We ran r2SCAN meta-GGA on C on O's site in monoclinic ZrO2 (P21/c) (on the O site with 3 Zr neighbours at a mean 2.09 Å, net spin 1 μB at charge +3 and 2 μB at charge +2) (remark: it has rearranged away from the named sites; one charge is never the lowest (negative U); the spin is unsure; the host also self-traps holes; such energies were too low in their lab check) and found that its vertical transition energy for radiative hole capture, initial charge state +2 is 0.37 eV.

We ran HISS on a vacancy of Sc in cubic Sc2O3 (Ia-3) (on the Sc site with 6 O neighbours at a mean 2.12 Å, net spin 0 μB at charge +1 and 1 μB at charge 0) (remark: the spin is unsure; may be a broken-symmetry spin state; such values missed their lab check) and found that its vertical PL energy, conduction band electron captured by the defect at q = +1 is 3.72 eV, its vertical optical transition energy for electron ionization at q = 0 is 6.52 eV, its vertical transition energy for radiative hole capture, initial charge state 0 is 0.14 eV and its vertical optical transition energy for hole ionization at q = +1 is 2.93 eV.

When Cr substituting for Hf in HZO (Pc, #7) (spin-polarized, total moment 1 μB at charge state +1 and 2 μB at charge state 0) is calculated with r2SCAN meta-GGA (remark: such energies were too low in their lab check), the vertical PL energy, conduction band electron captured by the defect at q = +1 is 2.60 eV.

We ran HISS on Mn on In's site in bixbyite In2O3 (Ia-3) (on the In site with 6 O neighbours at a mean 2.19 Å, net spin 3 μB at charge +1 and 4 μB at charge 0, in a metastable form at charge +1) (remark: such values missed their lab check) and found that its vertical PL energy, conduction band electron captured by the defect at q = +1 is 0.41 eV and its vertical optical transition energy for electron ionization at q = 0 is 3.25 eV.

We ran HISS on Ni substituting for Ti in anatase (titanium dioxide) (spin-polarized, total moment 1 μB at charge state -1 and 2 μB at charge state -2) (remark: a lower electronic state was found; the host also self-traps holes; such values missed their lab check) and found that its vertical transition energy for radiative hole capture, initial charge state -2 is 0.47 eV and its vertical optical transition energy for hole ionization at q = -1 is 3.22 eV.

When B on Si's site next to Si on N's site in beta-Si3N4 (P63/m) (on the N site with 3 Si neighbours at a mean 1.73 Å, net spin 0 μB at charge 0 and 1 μB at charge -1) is calculated with HSE06 hybrid DFT (remark: the same atoms are lower as another defect; one charge is never the lowest (negative U); such energies were too low in their lab check), the vertical PL energy, conduction band electron captured by the defect at q = 0 is 0.06 eV, the vertical optical transition energy for electron ionization at q = -1 is 2.61 eV, the vertical transition energy for radiative hole capture, initial charge state -1 is 3.15 eV and the vertical optical transition energy for hole ionization at q = 0 is 5.70 eV.

We ran HISS on Ag substituting for Ga in zincblende gallium phosphide (F$\bar{4}$3m, #216) (spin-polarized, total moment 3 μB at charge state +1 and 2 μB at charge state 0) (remark: the spin is unsure; such values missed their lab check) and found that its vertical PL energy, conduction band electron captured by the defect at q = +1 is 2.25 eV and its vertical optical transition energy for hole ionization at q = +1 is 0.29 eV.

We ran DD-r2SCAN on Co substituting for La in hexagonal lanthanum oxide (P$\bar{3}$m1, #164) (spin-polarized, total moment 6 μB at charge state +2 and 5 μB at charge state +1) (remark: the same atoms are lower as another defect; the spin is unsure; the host also self-traps holes; such values missed their lab check) and found that its vertical transition energy for radiative hole capture, initial charge state +1 is 0.08 eV and its vertical optical transition energy for hole ionization at q = +2 is 2.36 eV.

We ran DD-r2SCAN on the complex formed by a C vacancy defect and vanadium substituting for Si in 4H-silicon carbide (C(h) and Si(h) sites, M = 2 μB (q = +1) and 1 μB (q = 0)) (remark: the spin is unsure; such values missed their lab check) and found that its vertical PL energy, conduction band electron captured by the defect at q = +1 is 1.38 eV, its vertical optical transition energy for electron ionization at q = 0 is 2.38 eV, its vertical transition energy for radiative hole capture, initial charge state 0 is 1.12 eV and its vertical optical transition energy for hole ionization at q = +1 is 2.12 eV.

When interstitial C next to interstitial H in C (Fd-3m) (net spin 1 μB at charge 0 and 0 μB at charge -1) is calculated with HISS (remark: such values missed their lab check), the vertical PL energy, conduction band electron captured by the defect at q = 0 is 1.14 eV, the vertical optical transition energy for electron ionization at q = -1 is 1.27 eV, the vertical transition energy for radiative hole capture, initial charge state -1 is 4.75 eV and the vertical optical transition energy for hole ionization at q = 0 is 4.88 eV.

We ran HSE06 hybrid DFT on interstitial W in monoclinic hafnium oxide (P2$_{1}$/c, #14) (spin-polarized, total moment 1 μB at charge state +3 and 0 μB at charge state +2) (remark: the host also self-traps holes; such energies were too low in their lab check) and found that its vertical transition energy for radiative hole capture, initial charge state +2 is 2.29 eV and its vertical optical transition energy for hole ionization at q = +3 is 4.01 eV.

When Os substituting for Cd in zincblende cadmium telluride (F$\bar{4}$3m, #216) (spin-polarized, total moment 1 μB at charge state +1 and 2 μB at charge state 0) is calculated with HISS (remark: the spin is unsure; such values missed their lab check), the vertical PL energy, conduction band electron captured by the defect at q = +1 is 0.66 eV, the vertical optical transition energy for electron ionization at q = 0 is 1.25 eV, the vertical transition energy for radiative hole capture, initial charge state 0 is 0.60 eV and the vertical optical transition energy for hole ionization at q = +1 is 1.19 eV.